Calculated properties

ditantalum nitride (P-3m1, no. 164), DFT-r2SCAN optimised crystal structure by r2SCAN with spin–orbit coupling + Boltzmann transport with a constant mean free path (remark: the same calculation in r2SCAN missed its lab check) => weak-field ordinary Hall coefficient at 295 K with the magnetic field along the a axis -0.520 ×10⁻¹⁰ m³/C, 295 K low-field ordinary Hall coefficient (B along c, electrons negative, holes positive) -0.660 ×10⁻¹⁰ m³/C, orientationally averaged weak-field ordinary Hall coefficient at 295 K -0.567 ×10⁻¹⁰ m³/C
RuAl (Pm-3m), Co migration by the vacancy mechanism, on Ru's site, paired with a vacancy of Ru by optB86b-vdW on r2SCAN geometries (remark: not checked against measurements) => solute–vacancy binding energy (positive = attractive) 0.00 eV